Compound  Symmetry  Case  Functional  Remark  Formation energy [eV]
alpha-ZrSi  Pnma  neutral C interstitial, 32-atom cell, Zr-rich  r2SCAN  doubtful: it includes the strain energy of another functional's geometry  1.76
Ta5NbN6  Pm  neutral N vacancy (site 6 of 6), 24-atom cell, from the pure elements  r2SCAN+rVV10  -  3.82
HfZrWMo3  R3m, #160  neutral W-on-Mo antisite, supercell size: 24 atoms, reference: pure elements  PET-OMAD-S (machine-learned potential)  -  -0.01
GaIn3Sb4  Amm2  neutral Sb vacancy (next to 2 Ga and 2 In), 32-atom cell, from the pure elements  r2SCAN  doubtful: it includes the strain energy of another functional's geometry  2.76